Formula	Space group	Method	Result	experimental value
CaLa5Se8	I-4, #82	r2SCAN+rVV10	density 6.15 g/cm³; energy above competing phases 7 meV/atom; cohesive energy 5.55 eV/atom; states at Fermi level 0.56 per eV per atom	-
ScAsTe3	P21/m, #11	r2SCAN+rVV10	density 5.55 g/cm³; energy above competing phases 18 meV/atom; cohesive energy 3.66 eV/atom	-
Eu2Ti2O7	Fd-3m, #227	r²SCAN	density 6.40 g/cm³; energy above competing phases -22 meV/atom; cohesive energy 6.40 eV/atom	density 6510 kg/m³, or 6.51 g/cm³
Li4Ni2Fe5O12	P21, #4	r2SCAN+U	density 4.78 g/cm³; energy above competing phases 49 meV/atom	-